monoclinic HfO₂ [P2₁/c, no. 14], pair made of the hydrogen interstitial and a zirconium substitutional on hafnium, charge 0, spin 1/2, about C1 symmetry, nucleus: Hf with 7 O at 2.05 to 2.25 Å, 3.34 Å from the atom with the most spin
functional: PBEsol on HSE06 geometries
remark: hardly checked against measurements for such a metal; this charge is never the stable one; the isotropic part lacks core polarization
¹⁷⁷Hf Fermi contact hyperfine interaction: 13.8 MHz
¹⁷⁷Hf anisotropic hyperfine parameter b (A∥ = a + 2b): -0.85 MHz